Formula & Space group & Case & Functional & Result \\
\hline
SiGe & I$\bar{4}$m2, tetragonal & -1.6% biaxial strain in the (001) plane & GGA-PBEsol & min. optical phonon freq. at Γ (imag. as negative) 76.65 cm^-1 \\
Hf$_3$S$_4$Se$_2$ & P$\bar{3}$m1, trigonal & +2% biaxial strain in the (0001) plane, other dimensions held & DFT-LDA & ΔE vs. the undeformed cell 6.918 meV per atom; mean in-plane stress σ$_∥$ (positive = tensile) 2.853 GPa \\
CdSSe$_4$ & Pmn2$_1$, orthorhombic & - & GGA-PBEsol & m$_e$* 0.41 mₑ \\
Sr$_2$HfZrO$_6$ & P4/mmm, tetragonal & - & GGA-PBEsol & heat of formation -3.36 eV per atom \\